Formula	System	Theory	Result
bare Ni(111)	ordered monolayer of the carboxylic acid C13H26O2 (R-COOH → RCOO* + ½ H2, R = dodecyl), 5.5 molecules per nm², 2 per cell	rev-vdW-DF2	number of gauche defects in the tails 0 per cell; mean molecule–substrate bond count 2 per molecule; mean bond length between adsorbate O and surface Ni 1.94 angstrom
clean Pt(111)	ordered monolayer of the phosphonic acid C12H27O3P (R-PO(OH)2 → RPO3* + H2, R = dodecyl), 5 molecules per nm², 1 per cell	rev-vdW-DF2	number of gauche defects in the tails 0 per cell; mean molecule–substrate bond count 3 per molecule; mean bond length between adsorbate O and surface Pt 2.06 angstrom